Computed values

HfTiSe₄ [C2] was studied in r2SCAN+D3(BJ), where its calculated lowest direct band-gap energy E_dir equals 0.250 eV.
Ir₄Hg₃Si [I4/mmm] was studied in optB88-vdW, where its ΔHf equals 0.43 eV per atom.
C₂H₉N₄O₄As [Cc] (at 1.5 GPa) was studied in r2SCAN+D3(BJ) (remark: without LO-TO splitting), where its ω_max(Γ) equals 3558 cm^-1.
Pt₃NiS₈ [R-3m] was studied in rev-vdW-DF2, where its V/N equals 19.2 Å³/atom.
Within GGA-PBEsol, Ba₂AuCuBi₂ [P-6m2] (at 6 GPa) is found to have a V/N of 27.4 Å³/atom.
Within PBEsol+D3(BJ), KNaTl₂Cl₈ [I-4] (-2% uniaxial strain along [100]) is found to have an effective mass of electrons of 0.54 mₑ.
Within LDA, Cr₂Ga₂SeS₅ [Cm] (spins alternating (001) planes) is found to have a V/N of 18.5 Å³/atom.
Within r2SCAN+D3(BJ)-ATM, Ba2Cu2Cd2Te5 [C2/m] (remark: doubtful) is found to have an effective mass of electrons of 0.44 mₑ.